TM gives a two-dimensional structure of HfSTe (space group No. 156) (3-layer stack) a WF of 4.7 eV.

TM predicts that a (0001)-oriented surface of Fe3Mn (space group No. 194) (t_film = 3.9 Å) has a WF of 4.4 eV.

HSE03 predicts that a (100)-oriented surface of ZnPd6Si (space group No. 139) (t_film = 8.1 Å) has a WF of 4.8 eV.

DFT-r2SCAN gives a (010)-oriented surface of SnIn2Pd2RhY3 (space group No. 38) (t_film = 19.7 Å) a WF of 3.5 eV.

DFT-r2SCAN predicts that a (110)-oriented surface of TlHgYMg (space group No. 216) (t_film = 12.7 Å) has a WF of 3.9 eV.

BEEF-vdW predicts that a (100)-oriented surface of In3Ag7 (space group No. 12) (t_film = 14.6 Å) has a WF of 4.3 eV.

PBEsol+SOC gives a (10-11)-oriented surface of Fe6V7 (space group No. 166) (t_film = 4.0 Å) (remark: doubtful) a WF of 4.3 eV.

DFT-HSE06 predicts that a (001)-oriented surface of Mo6W3NbTa2 (space group No. 71) (t_film = 20.1 Å) has a WF of 4.6 eV.

DFT-r2SCAN predicts that a (100)-oriented surface of Ga2ZnAuBa (space group No. 119) (t_film = 9.2 Å) has a WF of 3.6 eV.

DFT-PBEsol predicts that a (010)-oriented surface of W2B3 (space group No. 44) (t_film = 12.3 Å) has a WF of 5.1 eV.

DFT-r2SCAN gives the (110) surface of MnPtCuAl (space group F-43m) (8.5 Å film) a WF of 4.5 eV.

DFT-HSE06 gives a (101)-oriented surface of Cu2La2CaO6 (space group No. 139) (t_film = 11.1 Å) (remark: doubtful) a WF of 4.5 eV.

DFT-r2SCAN predicts that a (110)-oriented surface of Ru2MoNb3 (space group No. 123) (t_film = 9.0 Å) has a WF of 4.5 eV.

r2SCAN+D3(BJ)-ATM gives a (11-20)-oriented surface of GaZnAg (space group No. 156) (t_film = 7.3 Å) a WF of 4.0 eV.

DFT-PBEsol predicts that a (10-10)-oriented surface of AlCu11 (space group No. 189) (t_film = 7.6 Å) has a WF of 4.5 eV.

DFT-HSE06 gives the (110) surface of MgLa2Y (space group P4mm) (7.8 Å film) a WF of 3.0 eV.